clean CoSi2(111) surface with Si–Co–Si trilayer termination, Cl atom (bonded to Mo, and to Si of the surface; one of 2 alike) of intact adsorbed MoCl5, coverage 0.91 per nm² by RPBE ΔSCF on r²SCAN+rVV10 geometries (remark: not checked against measurements; at best metastable, as a reacted form is lower) → core-level Cl 2p3/2 binding-energy shift (relative to Cl bonded to H in gaseous HCl, after adding the adsorbate-free surface's work function) -3.40 eV
interstitial H near the interface of GeO2 on Ge(110), 0.9 Å into the amorphous GeO2 from interface 2, bonded to 1 O at charge +1, bonded to 1 O at charge -1 by HSE06 (remark: one site in one model) → net spin moment (charge state +1) 0.00 μB, length of the H atom's shortest bond, to O (charge state +1) 0.998 Å, intrinsic atomic orbital (IAO) charge of the H atom (charge state +1) 0.39 e
SiO2(101) (α-cristobalite, single SiOH: 4.9 nm⁻²), Sr atom (in C10H15Sr; bonded to 5 C, and to 4 O of the surface) of reacted Sr(C5Me5)2 (split into C10H15Sr (on O) and C10H16 (with H from the slab, with no bond to the surface)), coverage 0.61 per nm² by r²SCAN ΔSCF on r²SCAN+rVV10 geometries (remark: its lab check passed, but had no case like this; its calibration, in a metal, may not carry over; other products may be lower) → core-level Sr 3d5/2 binding energy (from the vacuum level of the adsorbate-free surface, calibrated to one measured line) 138.47 eV
amorphous In-Ga-Zn oxide (In:Ga:Zn = 2:1:3), O atom (bonded to 3 In and 1 Ga; to 2 In, 1 Ga and 1 Zn without the defect; 2.17 Å from the defect) at an O vacancy holding one H (charge -1; as H on metal; the missing O was bonded to 2 In and 1 Ga; nearest metals Ga at 2.0 Å, In at 2.4 Å, In at 2.4 Å, Zn at 3.1 Å and Ga at 3.1 Å) by LAK on r²SCAN geometries (remark: such values missed their lab check; a learned potential made the glass; it may ionize in a larger cell; metals trap two of the electrons, and in HSE06 such forms are almost never as stable as charge +1; includes a lasting rearrangement of the glass) → quadrupole coupling C_Q of ¹⁷O -2.17 MHz